Simulation summary

1. amorphous Ga2O3, Ga atom (bonded to 6 O at 1.82 to 2.32 Å), defect-free, quenched sample 1: r2SCAN with semicore states (remark: such values missed their lab check; a learned potential made the glass) quadrupole coupling C_Q of ⁷¹Ga -25.6 MHz
2. amorphous In-Ga-Zn oxide (In:Ga:Zn = 4:2:3), Ga atom (bonded to 4 O; 2.75 Å from the defect) at interstitial H (charge +1; as a hydroxyl; nearest metals Ga at 2.5 Å, In at 2.5 Å, In at 2.6 Å, Ga at 2.7 Å and In at 2.8 Å): HSE06 on r2SCAN geometries (remark: such values missed their lab check; a learned potential made the glass) quadrupole coupling C_Q of ⁷¹Ga 12.3 MHz
3. amorphous InGaZnO<sub>4</sub> (a-InGaZnO<sub>4</sub>), Ga atom (bonded to 5 O; 2.93 Å from the defect) at interstitial H (charge -1; as H on metal; nearest metals Zn at 1.7 Å, Ga at 1.8 Å, Zn at 2.7 Å, Ga at 2.9 Å and Zn at 3.0 Å): DFT (r2SCAN) (remark: such values missed their lab check; a learned potential made the glass; usually not the lowest form at this charge) quadrupole coupling C_Q of ⁷¹Ga 16.1 MHz, field-gradient asymmetry η 0.27
4. non-crystalline In–Ga–Zn oxide with [In]:[Ga]:[Zn] = 2:1:1, Ga atom (bonded to 4 O; 2.64 Å from the defect) at interstitial H (charge -1; as a hydroxyl; nearest metals In at 2.6 Å, In at 2.6 Å, Ga at 2.6 Å, In at 3.0 Å and In at 3.1 Å): LAK on r2SCAN geometries (remark: such values missed their lab check; a learned potential made the glass; it may ionize in a larger cell; metals trap two of the electrons, and in HSE06 such forms are almost never as stable as charge +1; includes a lasting rearrangement of the glass) quadrupole coupling C_Q of ⁷¹Ga -11.2 MHz